Computed values

* bare Cu(100), reaction [C4H9S]* + Ru(EtCp)2 → EtCp* + [C4H9S]Ru(EtCp) (Ru(EtCp)2 = bis(ethylcyclopentadienyl)ruthenium) at a full inhibitor layer of butanethiol (bound by BuSH → C4H9S* + ½ H2; 5.9 per nm²), 1.01 nm² cell: r2SCAN+rVV10 (remark: not checked against measurements; a surface atom is drawn up, over an unknown barrier; an inhibitor lifts off the surface, over an unknown barrier; from a constrained structure, not a true saddle) ΔETS (vs. separated reactants) 4.73 eV
* w-CoO(0001) with a bridging OH density of 5.7 × 10¹⁴ cm⁻² (Co native oxide model), reaction MoCl5 → MoCl4* + Cl* at a full inhibitor layer of butylphosphonic acid (bound by BuPO3H2 → PC4H10O3* + H*; 2.8 per nm²), less one molecule per cell,, 1.40 nm² supercell: r2SCAN+rVV10 (remark: not checked against measurements; from a constrained structure, not a true saddle; its electronic state is in doubt) ΔETS (vs. separated reactants) -2.34 eV, ETS − EIS, with the adsorbed state as initial state (IS) 0.12 eV, inhibitor-induced shift in transition-state energy (inhibited minus uninhibited surface, each at its best site) 1.74 eV
* clean (110) facet of W, reaction [C8H17S]* + HfCl4 → Cl* + [C8H17S]HfCl3 at a full inhibitor layer of 1-octanethiol (bound by OctSH → C8H17S* + ½ H2; 6.1 per nm²), 1.48 nm² supercell: optB88-vdW//r2SCAN+rVV10 (remark: not checked against measurements; the top may be a constrained point on the way into the layer) ΔETS (vs. separated reactants) 5.20 eV
* clean (0001) facet of Ru, reaction Ru(EtCp)2 → C14H17Ru* + H* (by C-H scission; Ru(EtCp)2 = bis(ethylcyclopentadienyl)ruthenium) at a full inhibitor layer of imidazole (bound by imidazole → C3H3N2* + ½ H2; 4.4 per nm²), 1.57 nm² supercell: r2SCAN+rVV10 (remark: not checked against measurements; the inhibitors move aside, over an unknown barrier; the top may be a constrained point on the way into the layer) ΔETS (vs. separated reactants) 1.52 eV, ETS − EIS, with the adsorbed state as initial state (IS) 2.17 eV, inhibitor-induced shift in transition-state energy (inhibited minus uninhibited surface, each at its best site) 3.81 eV